GaScGeSiO7 (P1), (001) plane strained biaxially by -1% / DFT (r2SCAN) / a: 4.759 Å / lattice parameter b: 5.128 Å / lattice constant c: 5.332 Å / mass per unit volume: 4.440 g/cm³ / mean nearest-neighbour distance: 1.735 Å / shortest Ga–X distance (X in the first shell): 1.896 Å
ZrP2S6 (Fdd2) / DFT (PBE) / electron band mass: 1.65 m_e
PbSn3S4 (R-3m), at 1.5 GPa / hybrid DFT (HSE06) (remark: doubtful: the step to a band edge, which was taken from another method's bands, may not hold here) / calculated E_gap: 0.00 eV
rock-salt lead sulfide / GW (G₀W₀@PBE) / calculated Eg (direct): 0.597 eV [expt.: smallest direct gap = 0.41 eV (rocksalt, 300 K)]
Ge7Sn (P3m1) / DFT (LDA) / mass per unit volume: 5.515 g/cm³ / mean nearest-neighbour distance: 2.462 Å / a: 4.045 Å / lattice constant c: 13.32 Å / average distance from the Sn site to its 4 nearest neighbors: 2.558 Å
W3Mo5 (Cmm2) / DFT (LDA) / mean density of states in a window of roughly ±0.2 eV centred on EF: 0.608 states/eV per atom
CdSb2 (Pna21) / PET-OMat-S (machine-learned potential) (remark: without LO-TO splitting) / highest-frequency Γ mode without LO–TO splitting: 168 1/cm
W2SSeTe2 (P3m1), (0001) plane strained biaxially by -1.5% / HSE06@PBE / calculated Eg (direct): 1.737 eV
AlFe2Mo (I4/mmm), (001) plane strained biaxially by +2.25% / EAM (force field) (remark: doubtful) / ΔE vs. the undeformed cell: 7.015 meV per atom / ⟨σ∥⟩ (tension positive): 3.614 GPa
AlGa2InSb4 (Cm), uniaxial strain ∥ [100]: +1% / MACE-MPA-0 (machine-learned potential) / ΔE vs. the undeformed cell: 0.736 meV per atom / stress along the uniaxial loading direction (positive for tension): 0.750 GPa
SnGeO4 (Pmn21), under biaxial strain of +2% in the (010) plane, other dimensions fixed / HSE06@PBE / calculated E_gap: 1.78 eV
HfZrPb2O6 (R3m), uniaxial strain ∥ [0001]: -0.8% / PET-OMAD-S (machine-learned potential) / ΔE vs. the undeformed cell: 0.373 meV per atom / stress along the uniaxial loading direction (positive for tension): -0.942 GPa